First-principles data

According to PBEsol, MgTaZn in P4/nmm has a density of states within about 0.2 eV of the Fermi energy of 0.525 states/eV per atom, a stiffness matrix element C11 of 212.7 GPa, a stiffness matrix element C12 of 36.66 GPa, a stiffness matrix element C13 of 61.82 GPa, a stiffness matrix element C33 of 129.9 GPa and a stiffness matrix element C44 of 50.73 GPa.
At the mBEEF level, Cr₂Co in Fd3̄m (remark: doubtful: the average over energy may be far from the value at the Fermi level itself, and can even change the other way) shows a density of states within about 0.2 eV of the Fermi energy of 0.867 states/eV per atom.
At the BEEF-vdW level, TiSn₂ in I4/mmm shows a density of states within about 0.2 eV of the Fermi energy of 1.102 states/eV per atom, a mean Fermi velocity ⟨v_F⟩ of 3.899 10⁵ m/s, a direction-averaged Drude plasma frequency of 5.106 eV, a Drude plasma frequency for light polarized in the basal plane of 5.240 eV, a bare c-axis plasma frequency ω_p,c of 4.828 eV and a direction-averaged resistivity scaling figure of merit (ρ_0λ) of 9.559 10⁻¹⁶ Ω m².
According to HSE06, Sr₂IrPtIn₄ in Amm2 has a density of states within about 0.2 eV of the Fermi energy of 0.364 states/eV per atom.
According to LDA, Mo₂P₃ in P6̄m2 (+0.75% biaxial strain in the (0001) plane) has a density of states within about 0.2 eV of the Fermi energy of 0.219 states/eV per atom, an elastic strain energy of 1.344 meV per atom and a ⟨σ_∥⟩ (tension positive) of 2.007 GPa.
At the rSCAN level, TiP (titanium monophosphide) in Fm3̄m (on the lattice of AlP) shows a density of states within about 0.2 eV of the Fermi energy of 0.679 states/eV per atom and a mean Fermi velocity ⟨v_F⟩ of 5.112 10⁵ m/s.
At the HSE06 level, HfTa₂W₃ in P3̄m1 shows a density of states within about 0.2 eV of the Fermi energy of 0.848 states/eV per atom.
At the HSE06 level, In₂AsN in P4/mmm shows a density of states within about 0.2 eV of the Fermi energy of 0.317 states/eV per atom and a mean Fermi velocity ⟨v_F⟩ of 5.716 10⁵ m/s.
At the optB88-vdW level, TiCuZnAl in Pmmm shows a density of states within about 0.2 eV of the Fermi energy of 0.724 states/eV per atom and a mean Fermi velocity ⟨v_F⟩ of 3.495 10⁵ m/s.
According to rMS-RPBEl, NbW5Mo2 in I4/mmm has a density of states within about 0.2 eV of the Fermi energy of 0.483 states/eV per atom.
At the HSE12s level, Sc₃GaO in P6₃/mmc shows a density of states within about 0.2 eV of the Fermi energy of 0.864 states/eV per atom.
According to HSE06, TaMnTe₄ in P2/m has a density of states within about 0.2 eV of the Fermi energy of 0.302 states/eV per atom, a spin polarisation of the electronic states near the Fermi level of 59.62 % and a maximum site-projected spin moment of 4.244 Bohr magnetons.
At the r2SCAN+SOC level, Ta₂Ti₃Ge in R3̄m (on the lattice of Ta2V3Ge) shows a density of states within about 0.2 eV of the Fermi energy of 1.025 states/eV per atom.
At the BLYP level, Ru₂IrSi₃ in P4/mmm shows a density of states within about 0.2 eV of the Fermi energy of 0.516 states/eV per atom.
According to r2SCAN+SOC, La₂GaSi₂ in P4/mbm (remark: doubtful: the k-mesh, or the interpolation on it, may be too coarse) has a density of states within about 0.2 eV of the Fermi energy of 0.494 states/eV per atom.
At the r2SCAN level, PtNi2Si4 in R-3m (at 9 GPa) shows a density of states within about 0.2 eV of the Fermi energy of 0.244 states/eV per atom.
At the r2SCAN level, La₃CAs in Pm3̄m shows a density of states within about 0.2 eV of the Fermi energy of 0.693 states/eV per atom, a direction-averaged Drude plasma frequency of 4.386 eV and a direction-averaged resistivity scaling figure of merit (ρ_0λ) of 13.95 10⁻¹⁶ Ω m².
At the r2SCAN level, V₂CGe MAX phase shows a density of states within about 0.2 eV of the Fermi energy of 0.607 states/eV per atom.
According to LAK, MnNi3S4 in P-43m (-0.75% biaxial strain in the (110) plane) has a density of states within about 0.2 eV of the Fermi energy of 0.557 states/eV per atom.
At the HSE12s level, TaV3P2 in I4mm shows a density of states within about 0.2 eV of the Fermi energy of 0.398 states/eV per atom.
At the LDA level, Zr₂SSeTe₂ in P3m1 (-2% biaxial strain in the (0001) plane) shows a density of states within about 0.2 eV of the Fermi energy of 0.298 states/eV per atom, an elastic strain energy of 7.229 meV per atom and a ⟨σ_∥⟩ (tension positive) of -2.208 GPa.
According to r2SCAN+D3(BJ)-ATM, ZrNbWPd in Immm (-2% uniaxial strain along [010]) has a density of states within about 0.2 eV of the Fermi energy of 0.691 states/eV per atom, an elastic strain energy of 3.397 meV per atom and a uniaxial stress (tension positive) of -3.324 GPa.
According to PBEsol, V₂Al₃ in C2/m has a density of states within about 0.2 eV of the Fermi energy of 0.402 states/eV per atom, an isotropic shear modulus μ (Hill approximation) of 90.37 GPa, an E_Hill of 222.0 GPa, a direction-averaged Drude plasma frequency of 3.494 eV, a direction-averaged resistivity scaling figure of merit (ρ_0λ) of 18.41 10⁻¹⁶ Ω m² and a Poisson's ratio (Voigt–Reuss–Hill average) of 0.228.
At the LDA level, LaCaAuAg in F4̄3m (on the lattice of SrCaAuAg) shows a density of states within about 0.2 eV of the Fermi energy of 0.718 states/eV per atom and a mean Fermi velocity ⟨v_F⟩ of 4.526 10⁵ m/s.